Crystal  Symmetry  Method  Result
K2HfBr6  Fm-3m  r2SCAN+rVV10  bulk modulus B 18 GPa
Gd3AlO6(110)  Cmc21  DFT (r2SCAN)  adsorption energy E_ads of NH3 on a surface metal or metalloid cation -0.96 eV
AuInO2  R-3m  hybrid DFT (HSE06)  computed lowest direct bandgap 2.47 eV
Zn2GaPN4  Pmn21  r2SCAN+rVV10  total magnetic moment per atom 0.00 μB/atom